Simulation summary

monoclinic La5Te7 (C2/m, monoclinic) / r²SCAN+rVV10 / heat of formation: -1.83 eV/atom
monoclinic In3AsP2 (Cc, monoclinic) / HSE06 / heat of formation: -0.34 eV/atom
monoclinic OsPS (P2_1/c, monoclinic) / r²SCAN / volume: 15.2 Å3/atom
tetragonal SrY2O2 (I4/mmm, tetragonal), (107) surface plane / r²SCAN+rVV10 / surface energy γ: 0.82 J/m^2